{"compound": "gaseous WCl3(NH2)", "system": "name: amidotrichlorotungsten", "method": "ωB97M-V//ωB97X-D3(BJ)", "W 5d weight in the excess-electron MO of the relaxed anion [%]": 71, "Cl 3p weight in the excess-electron MO of the relaxed anion [%]": 24, "root-mean-square radius of the excess electron's orbital at the optimized anion geometry [Å]": 1.7}